With r2SCAN, we obtain for TiCoNiRh [Pmmm] a unscreened plasma energy of free electrons of 4.34 eV, a least unscreened plasma energy over polarisations of 4.06 eV, a lowest plasmon of 10.50 eV, a sunlight absorbed by an opaque piece of 38 %, a daylight through a 10 nm film of 8 % and a width of hyperbolic range of 0.00 eV. With r2SCAN, we obtain for Sr3In2Sn3 [Cmcm] a volume of 31.8 Å³/atom. With r2SCAN + SOC, we obtain for cubic ordered Hg0.25Cd0.75Te [P-43m] a valence split off energy of 0.81 eV, a valence spin splitting of 0.00 meV and a conduction spin splitting of 0.00 meV. With r2SCAN shifted to the HSE06 gap, we obtain for Li2Cu5Si4O14 [P-1] an onset of direct absorption at 1 per μm of 4.12 eV, a calculated onset above band gap of 0.04 eV, an onset of direct absorption at 10 per μm of 4.31 eV, a direct absorption at 589 nm of 0.00 per μm and an efficiency of an ideal solar cell 0.5 μm thick by direct absorption of 0.0 %.